Computed values

Calculations on CaBi2O4 in C2/m with HSE06 yield an electronic permittivity of 4.35, a refractive index of 2.08, a birefringence of 0.344, a reflectance below the gap of 0.124 and an electronic polarisability of 15.3 Å³ per formula unit. Calculations on trigonal NiGaTeO6 in P-31c with HSE06 yield an electronic permittivity of 12.7, a refractive index of 3.57, a birefringence of 2.169, a reflectance below the gap of 0.316 and an electronic polarisability of 18.2 Å³ per formula unit. Calculations on monoclinic KCe(SO4)2·H2O in P21/c with HSE06 yield an electronic permittivity of 2.49, a refractive index of 1.58, a birefringence of 0.053, a reflectance below the gap of 0.050 and an electronic polarisability of 15.6 Å³ per formula unit. Measurements on it find a refractive index of 1.557 (single crystal, at 488 nm, least principal value, 298 K). With r2SCAN and r2SCAN+rVV10, we obtain for BaSn2S5 in Pccn an electronic permittivity of 6.21, an ionic permittivity of 5.90, a refractive index of 2.49, a birefringence of 0.216, a reflectance below the gap of 0.182 and an electronic polarisability of 30.7 Å³ per formula unit.